DFT results

r2SCAN0 run on Li2InBS4 in Fmm2 finished: calculated band gap = 3.82 eV
HSEsol run on C6H8FNS2 in P4_1 finished: calculated band gap = 4.80 eV
DD-RSH-CAM run on scheelite SrWO4, uniaxially strained by -3% along [110] finished: calculated band gap = 7.72 eV
WC run on Mg2CdSnSe4 in Pmm2, using the Mg2PbSnSe4 cell parameters finished: calculated band gap = 0.00 eV
r²SCAN run on BaLaO in P4/nmm finished: calculated band gap = 0.00 eV
r2SCAN+D3(BJ) run on VW3Se8 in Imm2 finished: calculated band gap = 0.00 eV
GGA-PBEsol run on Gd6CoTe2 in P-62m, uniaxially strained by -2% along [0001] finished: calculated band gap = 0.00 eV
SCAN run on B2 RuGa in Pm-3m, +1.5% biaxial strain in the (001) plane, other dimensions held finished: calculated band gap = 0.00 eV